Simulation summary

compound & symmetry & case & method & remark & result \\
\hline
amorphous In-Ga-Zn oxide (In:Ga:Zn = 1:3:6) & - & O atom (bonded to 1 Ga and 3 Zn; 3.42 Å from the defect) at interstitial H (charge -1; as a hydroxyl; nearest metals Zn at 2.6 Å, Zn at 2.6 Å, Zn at 2.6 Å, Ga at 2.6 Å and Zn at 2.8 Å) & DFT (r2SCAN) & such values missed their lab check; a learned potential made the glass; it may ionize in a larger cell; metals trap two of the electrons, and in HSE06 such forms are almost never as stable as charge +1; includes a lasting rearrangement of the glass & ¹⁷O quadrupolar coupling constant C_Q -2.90 MHz; η (EFG) 0.72 \\
metal-ferroelectric-metal stack of (001)-oriented P4mm KNbO$_{3}$ and V(001) electrodes at zero bias & - & 16 cation planes thick, ending in NbO2 below and KO above, bcc V strained to fit the film, abrupt single-domain model, polarized away from the top interface, reached by spontaneous reversal from the opposite polarity & LDA on r2SCAN+rVV10 geometries & not checked against measurements; the electrode is strained by up to 5.8%; sensitive to the k-mesh; carriers spilled into the film in r2SCAN+rVV10, so barriers and fields reflect a pinned band edge, not the interface & E$_{z}$ in the film (+z along the out-of-plane polarization) 0.5 MV/cm \\
Si(100)-(2×1), with one F on each dimer atom & - & etch step (*Si)2SiF2 + Br2(g) → (*Si)SiBrF2 + *SiBr (Br2 breaking the Si-Si back bond; once the site has reacted with 1 F2), 1.18 nm² cell & r2SCAN+rVV10 & so low a frequency is only rough & TS imaginary frequency (lower bound) 57 cm^-1 \\
pristine surface of amorphous Al$_{2}$O$_{3}$ & - & surface Al atom (bonded to 3 O, and to Cl of the adsorbate; 0.1 Å below the adsorbate-free surface's top heavy atom) beside reacted BCl3 (split into BCl2 (on Al and O) and Cl (on Al)), coverage 0.90 per nm² & PBEsol ΔSCF on r2SCAN+rVV10 geometries & its lab check passed, but had no case like this; one small patch, and a learned potential made the glass; its calibration, in a metal, may not carry over; other products may be lower & Al 2p3/2 core-level binding energy (CLBE, from the surface's pre-adsorption vacuum level, aligned to one measured peak) 80.44 eV \\
non-crystalline Ga-Zn oxide of metal composition Ga:Zn = 2:1 & - & O atom (bonded to 2 Ga and 1 Zn; 3.75 Å from the defect) at interstitial H (charge -1; as a hydroxyl; nearest metals Ga at 2.5 Å, Zn at 2.5 Å, Zn at 2.5 Å, Zn at 2.6 Å and Ga at 2.7 Å) & LAK on r2SCAN geometries & such values missed their lab check; a learned potential made the glass; metals trap two of the electrons; includes a lasting rearrangement of the glass & ¹⁷O quadrupolar coupling constant C_Q 4.12 MHz \\
amorphous Ga$_{2}$O$_{3}$ (a-Ga$_{2}$O$_{3}$) & - & O atom (bonded to 3 Ga; 2.84 Å from the defect) at an O vacancy (charge 0; the missing O was bonded to 3 Ga; nearest metals Ga at 1.4 Å, Ga at 1.7 Å, Ga at 2.3 Å, Ga at 3.0 Å and Ga at 3.6 Å) & DFT (r2SCAN) & such values missed their lab check; a learned potential made the glass & ¹⁷O quadrupolar coupling constant C_Q 4.96 MHz; η (EFG) 0.26 \\
HCl + In(OH)$_{2}$(OInCl$_{2}$(H$_{2}$O))(H$_{2}$O) = InCl$_{3}$(H$_{2}$O) + In(OH)$_{3}$(H$_{2}$O) (aqueous, left to right) & - & undissociated molecules at 1 mol/L in pure water, no explicit solvent & ωB97M-V/SMD//B3LYP-D4 & checked against only a few measurements & ΔG of reaction (25 °C) -40.0 kJ mol⁻¹; electronic reaction energy ΔE -26.2 kJ mol⁻¹ \\
amorphous InGaZnO$_{4}$ surface at a coverage of 6.9 OH per nm² & - & surface Ga atom (bonded to 3 O, and to N of the adsorbate; 1.1 Å below the adsorbate-free surface's top heavy atom) beside intact adsorbed SiH2(NHtBu)2, coverage 0.43 per nm² & PBEsol ΔSCF on r2SCAN+rVV10 geometries & its lab check passed, but had no case like this; one small patch, and a learned potential made the glass; the surface is metastable, as it has a lower form; its calibration, in a metal, may not carry over; a bond of the surface opens & Ga 2p3/2 core-level binding energy (CLBE, from the surface's pre-adsorption vacuum level, aligned to one measured peak) 1122.06 eV \\
non-crystalline In-Ga oxide of metal composition In:Ga = 2:1 & - & O atom (bonded to 2 In and 2 Ga at 1.86 to 2.39 Å), defect-free, quenched sample 4 & r2SCAN with semicore states & such values missed their lab check; a learned potential made the glass & ¹⁷O quadrupolar coupling constant C_Q -3.83 MHz \\
dissociation of adsorbed Mo(N(CH$_{3}$)$_{2}$)4(NH$_{3}$) into adsorbed Mo(N(CH$_{3}$)$_{2}$)4 and adsorbed NH$_{3}$ on Mo/N-terminated β-Mo$_{2}$N(001) & - & - & RPBE//rev-vdW-DF2 & this method puts whole depositions too far uphill; the program warned about an electronic state & energy change of the surface reaction, each species adsorbed on its own -1.14 eV \\
clean monoclinic ZrO$_{2}$($\bar{1}$11) slab & - & N atom (bonded to 2 C and Si) of intact adsorbed SiH3(NiPr2), coverage 0.75 per nm² & HSE06 ΔSCF on r2SCAN+rVV10 geometries & its lab check passed, but had no case like this & N 1s core-level binding energy (CLBE, from the surface's pre-adsorption vacuum level, aligned to one measured peak) 402.99 eV \\
HfZrO4 & Pc & C on O's site next to Y on Zr's site, polar orthorhombic phase, Hf and Zr in alternate (001) planes, charge +1, on the O site with 2 Zr at 2.04 to 2.16 Å and 1 Hf at 2.13 Å & DFT (r2SCAN) & such values missed their lab check, which had only other elements; the frozen core may make Hf's shifts 10 to 20% too large & initial-state Hf 4f BE shift vs. pristine bulk (one atom, 2.7 Å from defect center) -0.43 eV; initial-state Hf 4f BE shift vs. pristine bulk (one atom, 2.9 Å from defect center) -0.17 eV \\